Calculated properties

We ran GGA-PBEsol on Al2B3N5 (No. 160) ((0001)-plane biaxial strain: -2.25%) and found that its atomic volume is 7 Å^3/atom.